Simulation summary

| crystal | symmetry | system | theory | remark | formation energy E_f [eV] |
|---|---|---|---|---|---|
| trigonal Ti5TaAl2C4 | P-3m1, no. 164 | Al_Ti^0 center (site 2 of 3), supercell size: 48 atoms, reference: pure elements | PET-OMat-S (machine-learned potential) | - | 1.79 |
| triclinic ordered Sn0.2Ge0.6Si0.2 | P1, no. 1 | Sn_Ge^0 center (next to 1 Si and 3 Sn), supercell size: 30 atoms, reference: pure elements | DFT-PBEsol | - | 0.50 |
| orthorhombic TaNb2N3 | Imm2, no. 44 | V_N^0 center (site 2 of 4), supercell size: 24 atoms, reference: pure elements | DFT-PBEsol | - | 4.96 |
| SrYCr2O8 | I-4m2 | neutral O vacancy (site 2 of 2), 36-atom cell, from the pure elements | DFT-PBEsol | - | 4.19 |
| orthorhombic La3Pd | Cmcm, no. 63 | V_Pd^0 center, 24-atom simulation cell, Pd-rich chemical potentials | r2SCAN+SOC | doubtful: it includes the strain energy of another functional's geometry | 2.02 |
| LaRuNAs | P4/nmm | neutral La interstitial, 32-atom cell, from the pure elements | DFT-r2SCAN | - | 3.07 |
| trigonal TaSn2Pt2Se10 | P-3m1, no. 164 | Ta_Sn^0 center, supercell size: 45 atoms, reference: pure elements | r2SCAN+D3(BJ) | - | -1.19 |
| trigonal Ga7AlN6P2 | P3m1, no. 156 | Al_i^0 center, supercell size: 48 atoms, reference: pure elements | PET-OMAD-S (machine-learned potential) | - | 0.97 |